{"compound": "(010)-oriented In4Bi surface", "space_group": "C2/m, #12", "system": "7.0 Å film", "method": "DFT (r2SCAN)", "remark": "doubtful: it includes the strain energy of another functional's geometry", "surface formation energy [J m⁻²]": 0.32}
{"compound": "HgAsP", "space_group": "R3m", "system": "(11-20) surface, 3.5 Å film", "method": "DFT (PBEsol)", "surface formation energy [J m⁻²]": 0.45}